Computed values

At the HSE12 level, the (11-20) surface plane of trigonal BaVRuO₆ in P312 (7.7 Å thick) (remark: not the ground state; doubtful: it includes the strain energy of another functional's geometry) shows a surface energy of 0.26 J/m2. According to DFT (r2SCAN), the (010) surface plane of monoclinic ordered In₀.₅Ga₀.₅P₀.₅Sb₀.₅ in Cm (10.6 Å thick) has a surface energy of 0.51 J/m2.